Calculated properties

Within HSE06 hybrid DFT, V6Pd3NiAg2 in No. 12 is found to have a computed band gap of 0.00 eV. a (001)-oriented Sc5S2 surface in No. 15 (d_slab = 9.3 Å) was studied in HSE12s, where its computed band gap equals 0.00 eV. Within HSE06 hybrid DFT, a (010)-oriented Ca2GaAl2 surface in No. 12 (d_slab = 6.7 Å) is found to have a computed band gap of 0.00 eV. RbNa2SbO4 in No. 23 was studied in HSE06 hybrid DFT, where its computed band gap equals 4.45 eV. Within HSE06 hybrid DFT, a (10-10)-oriented La3Rh2CuIn3 surface in No. 189 (d_slab = 6.5 Å) is found to have a computed band gap of 0.00 eV. Ca4YSe5 in No. 87 was studied in GGA-PBEsol, where its computed band gap equals 0.00 eV. The (110) surface of CaIn2SnBi2 in Pmc21 (12.7 Å film) was studied in HSE06 hybrid DFT, where its computed band gap equals 0.00 eV. The (110) surface of LaZrPd2 in P4/mmm (9.5 Å film) was studied in DFT-LDA, where its computed band gap equals 0.00 eV. LiHg2GaTe4 in No. 121 was studied in DD-r2SCANH, where its computed band gap equals 1.28 eV. a (10-10)-oriented BaRhPt2Ga4 surface in No. 166 (d_slab = 6.1 Å) was studied in HISS, where its computed band gap equals 0.00 eV. Within DFT-LDA, a 2D slab of HfTiS2Se2 in No. 12 (1L) (remark: doubtful: the gap is so narrow that the bands may be crossed or inverted) is found to have a computed band gap of 0.02 eV. Within r2SCAN meta-GGA, Mg2Pd3Pb in C2/m is found to have a computed band gap of 0.00 eV. IrRhPt4Al8 in P2/m was studied in HSEsol, where its computed band gap equals 0.00 eV. Within GGA-PBEsol, SrInP in Pnma is found to have a computed band gap of 0.00 eV. Within HSE06 hybrid DFT, a (11-20) surface slab of LaY4Al2 (film thickness ~8 Å, plane indexed on the ordered lattice) is found to have a computed band gap of 0.00 eV. a (100)-oriented FePdNi surface in No. 107 (d_slab = 3.9 Å) was studied in HSE06 hybrid DFT, where its computed band gap equals 0.00 eV. Within HISS, Hf2TiS5Se in No. 8 is found to have a computed band gap of 1.57 eV. ScCoRhSn in No. 47 was studied in PBEsol+DMFT, where its computed band gap equals 0.00 eV. A sheet of Bi2S2Te in R-3m (2 layers) was studied in rVV10, where its computed band gap equals 0.96 eV. Measurements on bulk Ga0.6In0.4Sb (alloy, F-43m) find a band gap of 0.4 eV (polycrystal, 300 K, electrical and optical). a (100)-oriented In2Ga3Sb5 surface in No. 119 (d_slab = 4.4 Å) was studied in r2SCAN+rVV10, where its computed band gap equals 0.95 eV. CrB4 in No. 58 was studied in DFT-LDA, where its computed band gap equals 0.00 eV. K2Pb2Ge2O7 in No. 147 was studied in HSE06 hybrid DFT, where its computed band gap equals 4.23 eV. Within HSE06 hybrid DFT, a (100)-oriented Bi2O2S surface in No. 58 (d_slab = 3.8 Å) is found to have a computed band gap of 2.55 eV. YF3 in Pm-3m was studied in HSE06@PBE, where its computed band gap equals 9.36 eV. a (010)-oriented AgCdAlTe3 surface in No. 8 (d_slab = 11.1 Å) was studied in HISS+SOC, where its computed band gap equals 2.40 eV. Ta4WMn5 in No. 123 was studied in HSE12, where its computed band gap equals 0.00 eV. Within HISS, a (100)-oriented Pt4In surface in No. 87 (d_slab = 6.3 Å) is found to have a computed band gap of 0.00 eV. Within GGA-PBEsol, a (110)-oriented Sc2FeAg surface in No. 123 (d_slab = 6.6 Å) (remark: doubtful) is found to have a computed band gap of 0.00 eV. Within r2SCAN meta-GGA, the (001) surface of ScAu2Si in Cmcm (3.5 Å film) is found to have a computed band gap of 0.00 eV. Within HSE12s, a (11-20)-oriented CaNbB4 surface in No. 191 (d_slab = 7.7 Å) is found to have a computed band gap of 0.00 eV. A 2D slab of Nb5Se2 in No. 139 (1L) was studied in DFT-LDA, where its computed band gap equals 0.00 eV. Within GGA-PBEsol, YZrBi in No. 129 is found to have a computed band gap of 0.00 eV.